Simulation summary

Calculations on Nd$_7$Ni$_6$In$_2$Sn in Amm2, no. 38 with a learned potential, on a structure that the potential relaxed and DFT didn't yield a volume of the MLFF-optimized structure without DFT optimization of 22.05 Å3/atom, a MLIP formation energy (MLIP-relaxed structure, no DFT relaxation) of -0.492 eV/atom and a ML-potential decomposition energy (negative if stable, structure relaxed by the potential and not by DFT) of 31 meV per atom. With DFT-r2SCAN, we obtain for Zr$_2$(CN$_2$)N$_2$ in P2$_1$/c, no. 14 a computed minimum direct band gap of 2.60 eV. Calculations on the (100) surface of LiCuZnTe2 in P-4m2 with DFT-r2SCAN yield a γ$_{surf}$ of 0.29 J/m2. Calculations on the (112) orthorhombic perovskite neodymium gallium oxide surface with DFT-r2SCAN (remark: 4f levels left out) yield an ionisation energy of 6.54 eV. Calculations on LiCa$_4$B$_3$N$_6$ in Im$\bar{3}$m, no. 229 with DFT-r2SCAN yield a crystal density of 2.65 g cm⁻³ and a cohesion energy of 5.43 eV/atom. In the lab, LiCa4B3N6 (Im-3m) shows a density of 2.615 g/cm³ (cubic, X-ray density). Calculations on the (100) surface of Pr3Tb3Al2Br6 in Fmmm with RPBE yield a RPBE ΔE$_{ads}$(*H) of -0.15 eV. Calculations on Ga4Sb3As in Pmn21 with the study of doping limits (r2SCAN+rVV10, against HSE06's band edges) yield a VBM-referenced Fermi energy at the hole-doping limit of -1.03 eV and an E$_C$ − E$_F$ at the n-type doping limit of -0.18 eV. With the study of adsorption in HSE06 (starting from r2SCAN's structures), we obtain for the (100) Ba$_3$V$_4$O$_{13}$ surface in C2/c, no. 15 an adsorption energy E$_{ads}$ of OH calculated with the HSE06 hybrid functional of 2.46 eV.